First-principles data

- orthorhombic Cu2GeSe3 in Imm2, Bi substituting for Se (next to 3 Cu and 1 Ge), 1 in 15: PET-OMat-S (machine-learned potential) energy of substitution 1.53 eV
- Ba2SrMgSi2 in Pmc21: GGA-PBEsol G<sub>Hill</sub> 20.22 GPa, Hill Young's modulus E<sub>H</sub> 50.49 GPa, maximum phonon frequency at Γ (simulation cell) 238.0 cm⁻¹, mixing enthalpy with respect to Pnma BaSrSi and Pnma BaMgSi 21.29 meV atom⁻¹, Poisson's ratio (Voigt–Reuss–Hill average) 0.248, speed of sound (longitudinal, polycrystalline) 3.882 km/s
- InAlBaPo<sub>4</sub> in I222, #23: GGA-PBEsol speed of sound (longitudinal, polycrystalline) 2.434 km/s, S-wave velocity of the polycrystalline material 1.397 km/s, Debye temperature from elastic constants 138.3 K
- PdCu5 in Cmmm, (100) surface, 3.7 Å film: GGA-PBEsol surface energy per unit area 1.85 J/m2
- B2 ruthenium monoaluminide in Pm-3m, #221: PBEsol+DMFT largest long-lived d-shell local moment in the paramagnetic state 0.127 Bohr magnetons, largest instantaneous d-shell magnetic moment 1.410 Bohr magnetons
- TiIn3 in I4/mmm, (100) surface, 4.2 Å film: PBEsol+DMFT largest long-lived d-shell local moment in the paramagnetic state 0.800 Bohr magnetons, largest instantaneous d-shell magnetic moment 1.859 Bohr magnetons, m*/m<sub>band</sub> 1.465
- In<sub>3</sub>Rh<sub>2</sub>La<sub>2</sub> in C2/m, #12: MACE-MPA-0 (machine-learned potential) lowest zone-centre optic mode frequency (negative when imaginary) 58.47 cm⁻¹
- La2Sc2Ge2N in I4/mmm, neutral Ge-on-Sc antisite, 35-atom cell, from the pure elements: BLYP (remark: doubtful: it includes the strain energy of another functional's geometry) ΔE<sub>f</sub> 3.33 eV
- VNbTi in P4/nmm, #129, (110) surface plane, d<sub>slab</sub> = 4.5 Å: GGA-PBEsol density of states within about 0.2 eV of the Fermi energy 1.506 states/eV per atom
- NdY3S6 in P21/m: r²SCAN (remark: doubtful: it includes the strain energy of another functional's geometry) formation enthalpy -2.43 eV per atom
- FeRb<sub>3</sub>O<sub>3</sub> in C2/m, #12, In<sub>Fe</sub>, 1 of 4 replaced: r²SCAN energy of substitution 0.48 eV
- Ir<sub>2</sub>Si in Pnma, #62, Sb<sub>Si</sub>, 1 of 8 replaced: r²SCAN energy of substitution 2.67 eV